First-principles data

Within HSE, tetragonal Cs2InCrI2Cl4 [I4/mmm, tetragonal] (remark: doubtful: the cell and its end members may not have kept one structure) is found to have an E_mix (ref. Cs2InCrCl6 and Cs2InCrI6, both Fm-3m) of 21.57 meV per atom.